BaIrO2 (Cmcm), -1% biaxial strain in the (010) plane by DFT-PBEsol → volume 16.6 Å³ per atom
trigonal Ag2 As4 Ca3 Sn2 (P-3m1, trigonal), (0001) biaxial strain, ε = -0.5% by rev-vdW-DF2 → density of states within about 0.4 eV of the Fermi level 0.161 states/eV per atom, energy relative to the unstrained cell 0.643 meV/atom, mean in-plane stress, positive in tension -0.706 GPa
Nb3Si2 (P4/mbm), -3% biaxial strain in the (110) plane by DFT (r2SCAN) → lattice constant a 6.701 Å, lattice constant c 3.398 Å, density 7.298 g/cm³, mean distance to the nearest neighbour 2.503 Å, shortest distance from Si to its first shell of neighbours 2.344 Å, longest distance from Si to its first shell of neighbours 2.682 Å
tetragonal Ga5 Ru1 U1 (P4/mmm, tetragonal) by PET-OMat-S (machine-learned potential) (remark: not the ground state) → volume 18.3 Å³ per atom